DFT (PBEsol) gives polar Pca2₁ ZrO2 with cation-site fractions of 6.25% Ca and 6.25% Mo (zero external stress, one special quasi-random Zr28Ca2Mo2O64 cell, domain-wall-free switching with interchange of the spacer and polar layers) (remark: not checked against measurements) a ferroelectric switching barrier of 23.7 meV per formula unit, a relative energy of the reversed state (initial state = 0, dopants not redistributed) of -3.2 meV per formula unit and a spontaneous polarization P_s (half the switched charge along c) of 53.4 μC/cm2. r²SCAN+rVV10 predicts that gadolinium-doped HfO2 in the polar Pca2_1 phase, Gd on 6.25% of cation sites with compensating V_O on 1.56% of O sites (ε = +2% (biaxial), (111) film, Hf30Gd2O63 SQS supercell, uniform P reversal along the tetragonal-mediated path) (remark: not checked against measurements; the tetragonal structure is no minimum here, so the path may pass by others) has a ferroelectric switching barrier of 55.4 meV per formula unit, a relative energy of the reversed state (initial state = 0, dopants not redistributed) of 18.8 meV per formula unit, a spontaneous polarization P_s (half the switched charge along c) of 43.8 μC/cm2 and an out-of-plane P_s of 24.9 μC/cm2.